First-principles data

At the PBEsol level, the Mn-Ni compound Mn7Ni (Pmmm) ((001)-plane biaxial strain: +1.5%) (remark: doubtful) shows a volume of 10.7 Å³ per atom.